Simulation summary

crystal  symmetry  case  method  remark  result
magnesium oxide  -  (110) thin film, approximately 7 Å thick  TPSS  -  VBM depth below vacuum 4.54 eV
tungsten disulfide  P6₃/mmc  two-dimensional structure, 1 ML  PBE+D3(BJ)  -  effective mass of electrons 0.32 m_e
platinum(II) sulfide  P4₂/mmc  v_S×, 32-atom supercell at -0.75% (001) epitaxial strain  PBEsol  -  avg. 1NN radial relaxation around the defect (+ outward, − inward) -0.133 angstrom; largest displacement magnitude among host-lattice atoms 0.135 angstrom
MoSeTe  R3m  -  PBE+D3(BJ)  without LO-TO splitting  maximum zone-center phonon frequency (no LO-TO splitting) 317 cm-1
nickel monosilicide (100) surface  Pmmn  film thickness 8.8 Å  r²SCAN+rVV10  -  E_surf 1.91 J/m2
AuCuCd2Pb2  F222  (110) surface, 7.1 Å film  revPBE+D3(BJ)  doubtful: it includes the strain energy of another functional's geometry  E_surf 1.08 J/m2
W₄Se₅S₃  Cm  Bi_S (site 1 of 3), on 1 of 6 sublattice sites  r²SCAN+D3(BJ)-ATM  doubtful: it includes the strain energy of another functional's geometry  substitution energy E_sub 3.20 eV
Al₄PAsSb₂  P1  Sb_P×, 32-atom host supercell  PBEsol  -  avg. 1NN radial relaxation around the defect (+ outward, − inward) 0.218 angstrom; largest displacement magnitude among host-lattice atoms 0.236 angstrom
SnSi₄C₅  P3m1  Hᵢ×, 40-atom host supercell  PBE  -  largest displacement magnitude among host-lattice atoms 0.272 angstrom
ZrTiSi₄ (010) surface  Amm2  film thickness 3.6 Å  PBE  -  E_vac − EF 4.51 eV
AlGaAs₂ (010) surface  Cm  film thickness 4.0 Å  HSE06@PBE  -  calculated VBM–CBM gap 2.62 eV
W₂MoGe₂Si₄ (010) surface  Imm2  film thickness 4.9 Å  PBE  -  E_vac − EF 4.73 eV
Nb₄InC₃  P6₃/mmc  Zr_Nb (6-fold site), x_Zr = 12.5%  PBEsol  -  unit cell dimension a 3.150 angstrom; lattice constant c 24.87 angstrom; doped-site bond distance d_avg, averaged over the 6 nearest neighbours 2.304 angstrom; relative change in volume per atom 1.471 %
FeCoNi  Imm2  (010) surface, 5.3 Å film  PBEsol  -  average nearest-neighbor distance 2.435 angstrom; z_max − z_min of the slab's atomic positions 3.480 angstrom; smallest interatomic separation 2.426 angstrom
zinc selenide  -  (101̄0) thin film, thickness of about 10 Å, with substitution of the outermost Se by O  PBEsol  -  calculated lowest direct band-gap energy E_dir 0.965 eV
Nb₂W₃C₂N₃  P3m1  -  PET-OMat-S (machine-learned potential)  -  formation energy per atom -0.48 eV/atom